Calculated properties

With mTASK, we obtain for a neutral Mg-on-Si antisite (Mg(Si)) (site 1 of 2) in MgSiO3 (magnesium metasilicate) (space group Imm2) (30 atoms per supercell) a total spin moment m_s of the cell of 1.998 μ_B and a maximum spin magnetic moment on a single atom of 0.364 μ_B.

Calculations on Ru2Co3Ni (space group P3m1) with r2SCAN meta-GGA yield a magnetic moment per atom of 1.00 Bohr magnetons per atom.

With HSE06 hybrid DFT, we obtain for Zr3Mn3Ge2Si(10-10) surface (space group P-62m) (17.0 Å thin film) (remark: doubtful: it includes the strain energy of another functional's geometry) a surface formation energy of 2.28 J/m^2.

With HSE06+D3(BJ), we obtain for an atomically thin sheet of Zr3VSe8 (space group R-3m) (2-layer) (remark: doubtful: the run may have ended in a false, metastable or unconverged electronic or spin state) a magnetic moment per atom of 0.12 Bohr magnetons per atom.

Calculations on a neutral Sc vacancy in Sc2Ru3In (space group Cmmm) (24-atom cell, from the pure elements) with DFT (PBEsol) yield an energy of formation of 4.24 eV.

Calculations on HfZrAsP (space group P-6m2) with r2SCAN meta-GGA yield a calculated band gap E_g of 0.00 eV.

Calculations on HfZrTa2Si2 (space group I4mm) with DFT (PBEsol) yield an atomic volume of 17.6 Å^3/atom.

With DFT (PBEsol), we obtain for La3BiSe2(10-10) surface (space group P-3m1) (11.4 Å thin film) a calculated band gap E_g of 0.00 eV.

With r2SCAN meta-GGA, we obtain for MoFe4 (space group I4/m) (remark: doubtful) a magnetic moment per atom of 1.77 Bohr magnetons per atom.

With optPBE-vdW, we obtain for a Fe dopant on a Mn site (Fe(Mn)) (6-fold site) in Cr3Mn3Te8 (space group R-3m) (substituted fraction x = 1/6) an electronic density of states near the Fermi level (within about 0.4 eV) of 0.551 states/eV per atom, a spin polarisation of the electronic states near the Fermi level of -3.84 %, a total spin moment m_s of the cell of 43.61 μ_B and a maximum spin magnetic moment on a single atom of 4.065 μ_B.

Calculations on NiSiP2(11-20) surface (space group P3m1) (3.4 Å thin film) with PBEsol+DMFT yield a largest persistent d-electron local moment in the paramagnet of 0.147 μ_B, a max. instantaneous d moment of 1.005 μ_B and a quasiparticle mass renormalization of 1.325.

With HSE12, we obtain for Pd4In3Al(110) surface (space group P4/mmm) (11.1 Å thin film) (remark: doubtful: it includes the strain energy of another functional's geometry) a surface formation energy of 1.01 J/m^2.

Calculations on a Mg dopant on a Sr site (Mg(Sr)) in scheelite-type strontium molybdate(VI) (space group I4_1/a) (substituted fraction x = 1/4) with HSE06 hybrid DFT yield a calculated maximum bandgap in the neighbourhood of the Fermi energy of 5.293 eV and a calculated E_LUMO − E_HOMO of 5.293 eV.

With DFT (PBEsol), we obtain for the (010) facet of GdSi (gadolinium monosilicide) (space group Pnma) (7.7 Å thin film) a magnetic moment per atom of 3.67 Bohr magnetons per atom.

Calculations on a neutral Ir vacancy in Zr4IrGa (space group I422) (24-atom cell, from the pure elements) with PET-OMAD-S (machine-learned potential) yield an energy of formation of 2.45 eV.

Calculations on a Bi dopant on a Te site (Bi(Te)) (next to 4 Ge and 2 Sn) in Sn3Ge3Se4Te2 (space group Cm) (substituted fraction x = 1/6) with r2SCAN-L (remark: doubtful: the k-points may have missed a band edge, or a crossing of bands) yield a calculated maximum bandgap in the neighbourhood of the Fermi energy of 0.341 eV.

Calculations on an atomically thin sheet of Sn3Se4 with r2SCAN meta-GGA yield a cell parameter a of 4.045 Å and a thickness between the outermost atoms of 10.26 Å.

With r2SCAN meta-GGA, we obtain for a Si dopant on a Sn site (Si(Sn)) in D019 Mn3Sn (substituted fraction x = 1/6) a cell parameter a of 5.685 Å, a c of 4.562 Å, an average bond length at the dopant site (12 nearest neighbors) of 2.755 Å and a relative variation of the volume per atom of -3.602 %.

With HSE06 hybrid DFT, we obtain for Li4Ga4S4Te3Se (space group P1) an average distance between Se and its 4 nearest neighbours of 2.531 Å.

Calculations on IrCo4Ni3(11-20) surface (space group P3m1) (5.1 Å thin film) with HSE06 hybrid DFT (remark: doubtful: it includes the strain energy of another functional's geometry) yield a surface formation energy of 2.08 J/m^2.

With DFT (PBEsol), we obtain for Si substituting for Ga in a sheet of InGaSSe (1 in 9) (remark: doubtful) a total spin moment m_s of the cell of 0.500 μ_B and a maximum spin magnetic moment on a single atom of 0.032 μ_B.

Calculations on a neutral Y-on-Pd antisite (Y(Pd)) (next to 8 Pd and 4 Y) in Y2Pd5Ag (space group I4/mmm) (32-atom simulation cell, with respect to the elemental phases) with DFT (PBEsol) yield an energy of formation of 1.65 eV.

Calculations on the (11-20) surface of Ba5Sr2 (space group R-3m) (10.2 Å film) with r2SCAN+D4 yield a work function of 2.44 eV.

Calculations on Ni3Ge(100) surface (space group I4/mmm) (7.2 Å thin film) with HSE06 hybrid DFT yield an electronic density of states near the Fermi level (within about 0.2 eV) of 0.523 states/eV per atom.

With DFT (PBEsol), we obtain for CoPtCu(100) surface (space group I4mm) (10.6 Å thin film) an electronic density of states near the Fermi level (within about 0.2 eV) of 1.110 states/eV per atom, a spin polarisation of the electronic states near the Fermi level of -63.31 % and a maximum spin magnetic moment on a single atom of 1.954 μ_B.

Calculations on a Lu dopant on a Sc site (Lu(Sc)) (next to 2 Cu and 10 Si) in Sc2CuSi3 (space group Fmmm) (substituted fraction x = 1/12) with HSE06 hybrid DFT yield an electronic density of states near the Fermi level (within about 0.4 eV) of 0.256 states/eV per atom.

With r2SCAN+rVV10, we obtain for Pb substituting for Bi in MnBiNbO5 (space group P1) (1 in 4) a total spin moment m_s of the cell of 1 μ_B and a maximum spin magnetic moment on a single atom of 4.287 μ_B.

With DFT (PBEsol), we obtain for a sheet of IrSF (remark: doubtful) an electron affinity (EA) of 3.88 eV.

Calculations on GaGe2Sb (space group I-42d) with r2SCAN+SOC yield an electronic density of states near the Fermi level (within about 0.2 eV) of 0.011 states/eV per atom.

With rVV10, we obtain for Zr3Ti2S10 (space group C2/m) an electron effective mass m* of 0.90 m_e.

With DFT (PBEsol), we obtain for a Li dopant on a Zn site (Li(Zn)) in ScZr2Rh4Zn (space group R-3m) (substituted fraction x = 1/4) a substitutional energy of 0.33 eV.

Calculations on a neutral native Ga interstitial (Ga(i)) in In3GaN4 (space group I-42m) (32-atom simulation cell, with respect to the elemental phases) with DFT (PBEsol) yield an energy of formation of 5.11 eV.